C-doped AlN (P63mc, 1.39% of Al sites substituted, 6.7×10²⁰ cm⁻³), dopants neutral and periodically arranged, cell fixed at undoped r2SCAN, Wyckoff site symmetry m, no SOC | r2SCAN meta-GGA (remark: not checked against measurements; another form is close in energy, and other methods may prefer it) | calculated mean energy of the majority-spin C p level in the gap above the valence band edge 2.63 eV | calculated E_min − E_VBM of the majority-spin C p in-gap band 2.61 eV | calculated top of the majority-spin C p level in the gap above the valence band edge 2.64 eV | degree of filling of the majority-spin carbon p level in the forbidden gap 100 % | C character of the majority-spin C p level in the band gap 50 %